Calculated properties

DFT (r2SCAN) gives HfZrTiNi₄As₄ [Pm] a compression modulus of 148 GPa.
r²SCAN shifted to the HSE06 gap predicts that CdGaBO₄ [I4̄] has a direct-transition absorption onset at α = 1 × 10⁴ cm⁻¹ of 4.67 eV, a calculated absorption onset energy minus bandgap of 0.39 eV, a direct-transition absorption onset at α = 10 × 10⁴ cm⁻¹ of 5.52 eV, a direct-transition absorption coefficient α(589 nm) of 0.00 per μm and an ideal solar cell efficiency for a 0.5 μm thick absorber with direct absorption only of 0.0 %.
DFT (r2SCAN) predicts that Sc₂PtAl [Pmm2] has a L* (CIELAB colour) of 75, a redness (a*) of -1, a colour coordinate b* of 4 and a CIE 1976 a,b chroma of 4.
r²SCAN+rVV10 gives AuAlSe₂ [C2] a density-of-states mass m_d* for holes of 3.6 m_0, an effective valence band density of states (300 K) of 1.7e+20 per cm³ and an E(VB) − E(VB−1) of 0.40 eV.